Simulation summary

When the point defect Ru_Ir (site 1 of 2) in Sc2Ir3Rh3B4 (space group P2/m, monoclinic) (substituted fraction x = 1/6) is calculated with LDA (remark: doubtful: it includes the strain energy of another functional's geometry), the substitution energy E_sub is 0.18 eV.

We ran r2SCAN on the point defect S_O (next to 1 Nb and 2 V) in VNbO4 (space group I-4m2, tetragonal) (substituted fraction x = 1/20) (remark: doubtful: the average over energy may be far from the value at the Fermi level itself, and can even change the other way) and found that its DOS within ~0.4 eV of E_F is 0.281 states/eV per atom.

When the (001) surface of Ba2CoN2 (space group I4/mmm) (19.0 Å film) is calculated with LDA, the DOS within ~0.2 eV of E_F is 0.595 states/eV per atom, the near-E_F spin polarization is 81.96 %, the maximum spin magnetic moment on a single atom is 0.706 μ_B, the magnetocrystalline anisotropy energy (positive for an easy axis) is -0.009 meV per atom, the E_MCA/A of the film (> 0 for easy axis) is -0.130 mJ/m² and the orbital moment of the most magnetic element is -0.003 μ_B.

When the (101) Hf5RhSb2 surface (space group I4/mcm, tetragonal) (9.8 Å thin film) is calculated with PBEsol, the computed band gap is 0.00 eV.

When the (010) surface of TaNbAsP (space group Cm) (8.4 Å film) is calculated with r2SCAN, the avg. NN distance r_NN is 2.490 Å, the vertical distance between the film's topmost and bottommost nuclei is 7.071 Å and the closest atom–atom distance is 2.383 Å.

When the point defect In_Zn in stannite-type Cu2ZnSiSe4 (substituted fraction x = 1/4) is calculated with r2SCAN, the unit-cell edge length a is 5.627 Å, the lattice parameter c is 10.96 Å, the average distance from the dopant site to its 4 nearest neighbors is 2.706 Å and the ΔV/V (per-atom volumes) is 2.614 %.

When the (010) surface of HgZn4Te5 (space group Imm2) (10.9 Å film) is calculated with LDA, the computed band gap is 1.13 eV.

We ran PBEsol on Ag2Cu7 (space group R-3, rhombohedral) (remark: without LO-TO splitting) and found that its highest phonon wavenumber at q = 0 (without LO–TO splitting) is 233 cm-1.

When B4PN3 (space group Imm2) is calculated with HSE06, the computed band gap is 2.26 eV.

When a neutral Sn vacancy in MgLa9Sn2 (space group P4/mmm) (24-atom cell) is calculated with PBEsol (remark: doubtful: the average over energy may be far from the value at the Fermi level itself, and can even change the other way), the DOS within ~0.4 eV of E_F is 1.372 states/eV per atom.

When the (110) half-Heusler VRuSb surface (6.3 Å thin film) is calculated with MVS, the work function φ is 4.40 eV.

When LaIrPdGa2 (space group P4/nmm, tetragonal) is calculated with PBEsol, the average volume per atom is 18.8 Å³ per atom.

We ran r²SCAN+D3(BJ)-ATM on the neutral point defect V_Zn (site 3 of 4) in Cd3Zn4O7 (space group Cm, monoclinic) (supercell size: 28 atoms) and found that its computed widest band gap in the vicinity of the Fermi level is 0.370 eV and its computed gap between the highest occupied and lowest unoccupied levels is 0.000 eV.

When the point defect Sn_Sb (6-fold site) in InSb-IV (space group Cmcm, orthorhombic) (substituted fraction x = 1/12) is calculated with PET-OMat-S (machine-learned potential), the substitution energy E_sub is 0.18 eV.

We ran HISS+SOC on the (100) CaPtH4 surface (space group Immm, orthorhombic) (5.8 Å thin film) and found that its computed direct gap E_g,dir is 2.553 eV.

When Mg substituting for Ru in SrRu2O6 (space group P-31m) (16.7% Mg) is calculated with r2SCAN, the unit-cell edge length a is 5.220 Å, the lattice parameter c is 5.203 Å, the average distance from the dopant site to its 6 nearest neighbors is 2.062 Å and the ΔV/V (per-atom volumes) is -0.096 %.

We ran PBEsol on Mg2Y2Cu (space group Ibam, orthorhombic) and found that its Debye temperature Θ_D from the average sound velocity is 265.4 K.

When Cu2Sn2AsP2Sb (space group C2, monoclinic) is calculated with r2SCAN, the ρ is 5.482 g/cm³, the avg. NN distance r_NN is 2.380 Å, the unit-cell edge length a is 13.00 Å, the cell length b is 5.640 Å, the lattice parameter c is 5.676 Å and the conventional unit-cell parameter β is 114.9 degrees.

When the point defect N_O (site 2 of 6) in LaTiNbO6 (space group C2, monoclinic) (substituted fraction x = 1/24) is calculated with SOGGA, the net spin magnetization integrated over the cell is 1 μ_B and the maximum spin magnetic moment on a single atom is 0.459 μ_B.

We ran r²SCAN+rVV10 on the neutral point defect Mo_Se (site 3 of 6) in TaWMoSe6 (space group Cm, monoclinic) (supercell size: 27 atoms) and found that its DOS within ~0.4 eV of E_F is 0.290 states/eV per atom.

We ran v2-sregTM on the (110) Fe2CoPd3 surface (space group P4/mmm, tetragonal) (7.5 Å thin film) and found that its work function φ is 4.65 eV.

We ran HSE06 on the (010) TaRu3Co2Al4 surface (space group Amm2, orthorhombic) (8.4 Å thin film) (remark: doubtful) and found that its work function φ is 4.62 eV.

We ran MACE-MPA-0 (machine-learned potential) on PtCo2NiIrAl5 (space group Cm, monoclinic) and found that its E_form is -0.74 eV per atom.

We ran r2SCAN on the point defect Si_Ge in TaGe (space group P213, cubic) (substituted fraction x = 1/16) and found that its unit-cell edge length a is 5.103 Å, its average distance from the dopant site to its 13 nearest neighbors is 2.916 Å and its ΔV/V (per-atom volumes) is -0.316 %.